DFT results

| Compound | Symmetry | Functional | Result |
|---|---|---|---|
| rhombohedral La2RhBr2 | R-3m, No. 166 | r2SCAN+D3 | cell volume per atom 31 A^3/atom |
| monoclinic CoHfBr5F | P21, No. 4 | r2SCAN+U | calculated energy gap 2.8 eV |
| K2NiF4-type barium orthostannate | - | G0W0 with the Bethe-Salpeter equation (from r2SCAN) | energy of the lowest-lying direct excitonic state at the G₀W₀+BSE level 4.81 eV; calculated exciton binding energy Eb accounted for in the optical band gap 0.37 eV |
| GdSn3N5 | Cmcm | GGA-PBE | magnetic moment 0.0 μB per atom |
| beta-magnesium hydride | Pa-3, No. 205 | r2SCAN meta-GGA | magnetic moment 0.0 μB per atom |
| monoclinic RaBaTiTcO6 | Cm, No. 8 | r2SCAN+rVV10 | site magnetic moment (max.) 1.49 Bohr magnetons; saturation magnetization 0.00 T; lowest energy among non-FM spin configurations, referenced to FM -387 meV per magnetic atom |
| L10 NiPd | P4/mmm | GGA-PBE | magnetic moment 0.5 μB per atom |
| rhombohedral ordered Sn0.5Si1.5Te3 | R-3m, No. 166 | GGA-PBE | volumetric mass density 2.72 g/cc; ΔE vs. competing phases 45 meV per atom; E_coh 3.19 eV atom⁻¹ |
| orthorhombic Th3SnGe | Cmmm, No. 65 | r2SCAN meta-GGA | G 43 GPa; Young's modulus 110 GPa |
| orthorhombic AgBiSCl2 | Cmcm, No. 63 | r2SCAN+rVV10 | volumetric mass density 5.89 g/cc; ΔE vs. competing phases -25 meV per atom; E_coh 3.09 eV atom⁻¹ |
| rhombohedral AgAuTcI6 | R3, No. 146 | r2SCAN+rVV10 | E_f -0.2 eV atom⁻¹ |
| rhombohedral Li2FeMoO6 | R3, No. 146 | r2SCAN meta-GGA | magnetic moment 0.0 μB per atom |